According to r2SCAN, Zr3CoGe2 (#62) has a total magnetic moment per atom of 0.00 μB per atom.
At the r2SCAN level, La2MgRh2 (#127) shows a g(EF) of 0.29 per eV per atom.
At the r2SCAN level, RuCuAl2 (#123) shows an average QTAIM charge of Ru of -2.75 e, an average QTAIM charge of Cu of -1.06 e and an average QTAIM charge of Al of 1.90 e.
At the r2SCAN level, Zr2W2C3 (#12) shows a reflectivity (450 nm) of 47 %, a reflectivity (550 nm) of 50 %, a reflectivity (633 nm) of 48 % and a reflectivity (650 nm) of 49 %.
According to r2SCAN, ScZr2NbO (#123) has an incompressibility of 137 GPa.
At the r2SCAN level, Tb3Mn3Ga2Si (P-62m) (remark: 4f levels left out) shows a calculated band gap of 0.00 eV.
At the r2SCAN level, GdCu2InO4 (#164) shows an electron band mass of 0.53 m₀.
At the r2SCAN level, La2Pd4InAl3 (#115) shows a Drude plasma frequency of 4.22 eV, an rms electron group velocity at EF of 4.57 ×10⁵ m/s, a figure of merit ρ0λ of 13.8 ×10⁻¹⁶ Ω m², an ωp,min of 2.76 eV, an ωp,max of 4.79 eV and a product of bulk resistivity and mean free path (ρ0λ) along the optimal axis of 10.6 ×10⁻¹⁶ Ω m².
According to r2SCAN, CsNpO2(CO3) (#194) has an E_f of -2.55 eV/atom.
According to r2SCAN, YScAgAu (#99) has an E_f of -0.59 eV/atom.
According to r2SCAN+rVV10, ThH2Br2 (#166) has an electron density-of-states effective mass of 4.8 m₀, a Nc at room temperature of 2.7e+20 cm⁻³, an E_CB2 − E_CB1 of 0.00 eV, a hole effective mass of 1.9 m₀, a m*_DOS,h of 4.8 m₀ and an effective DOS Nv (T = 300 K) of 2.7e+20 cm⁻³.
At the HSE06 level, C9H15N3O6S (#2) shows a calculated band gap of 3.23 eV.
At the r2SCAN+rVV10 level, ordered CaTe0.5Se0.5 (#166) shows a linear pressure coefficient of Eg of -62.3 meV/GPa, a calculated volume deformation potential of the band gap aV of 2.93 eV, a calculated slope of the minimum direct gap vs. ln(V/V0) of 1.57 eV and an inverse volume compressibility of 47.0 GPa.
At the r2SCAN level, Ni2MnGa (Fm-3m) shows a cell volume per atom of 12.0 A^3/atom.
At the r2SCAN+rVV10 level, Ba2RhIr (#160) shows an Im ε_inter at ħω = 0.5 eV of 9.3, an Im ε_inter at ħω = 0.75 eV of 15, an Im ε_inter at ħω = 1 eV of 16, an Im ε_inter at ħω = 1.25 eV of 17, an Im ε_inter at ħω = 1.5 eV of 19 and an Im ε_inter at ħω = 2 eV of 12.
According to r2SCAN+U, NiPt3O6 (#65) has a shear modulus of 75.0 GPa, a modulus of elasticity in tension of 202 GPa, a Poisson's ratio of 0.35, a density of 11 g/cc, an inverse volume compressibility of 222 GPa and a universal anisotropy factor AU of 1.3.